DFT results

Q: What does harmonic transition-state theory on RPBE//rev-vdW-DF2 give for the reaction AlH3(N(CH3)3)* → AlH2(N(CH3)3)* + H* on Al-terminated Al3Ti(110) precovered with 10.0 Cl per nm² (1.4 nm² cell) (remark: the surface itself rearranges; an adsorbed state may be short-lived; it may split as it lands; the layer has a lower arrangement that the search missed; the layer rearranges into a higher form than its reference, and a lower one may exist; may include a further rebuilding of the surface; no saddle, and the path may rise further; may be too fast, as any rise to the separated fragments isn't counted; the reactant is unbound in this method, so this means little)?
A: The log10 kf(200 °C) in s⁻¹ is 7.4, the log10 kf(300 °C) in s⁻¹ is 8.4 and the log10 kf(400 °C) in s⁻¹ is 9.1.